First-principles data

The (110) surface of K3ReH6 (space group Fm-3m) (6.0 Å film) was studied in optB88-vdW, where its largest on-site spin moment equals 1.428 μB.

the Cd3SSe2 (010) surface (space group Cc) (6.4 Å slab) was studied in DFT (PBEsol), where its theoretical direct band gap equals 1.504 eV.

Hg3ZnSe4 (space group Cm) was studied in r2SCAN meta-GGA, where its bulk elastic modulus equals 51 GPa.

A neutral missing Ir atom in IrCaNaH6 (space group F-43m) (supercell size: 72 atoms, reference: pure elements) was studied in MACE-MPA-0 (machine-learned potential), where its defect formation enthalpy ΔHf equals 7.9 eV.